1. NbV3O8 (Cm, monoclinic): Boltzmann equation in r²SCAN+U off-diagonal share of the phonon thermal conductivity at 300 K (Hubbard-corrected r2SCAN) 6 %, mean phonon Γ/ω (r2SCAN+U, 300 K) 2.1 %